crystal	system	method	DOS within ~0.4 eV of E_F [states/eV per atom]
cubic rhenium(VI) oxide	vanadium substituting for rhenium, 1 in every 8 substituted	DFT-PBEsol	0.226